r2SCAN predicts that substitutional titanium (Ti_Al) with additional hydrogen near the a-Al2O3/a-InGaZnO4 heterointerface (1.3 Å into the a-Al2O3 from interface 1) (remark: one site in one model; the passivant doesn't stay bonded at the defect; its depth differs with its charge; not checked against measurements) has a H binding energy relative to interstitial H 5.2 Å into a-Al2O3, positive if bound, EF at the VBM of a-InGaZnO4 of 0.14 eV, a hydrogen binding energy with respect to interstitial H 5.2 Å into amorphous Al2O3 (positive = bound), Fermi level in the middle of the amorphous InGaZnO4 band gap of 0.14 eV and a hydrogen binding energy with respect to interstitial H 5.2 Å into amorphous Al2O3 (positive = bound), Fermi level at the conduction-band minimum of amorphous InGaZnO4 of 0.14 eV.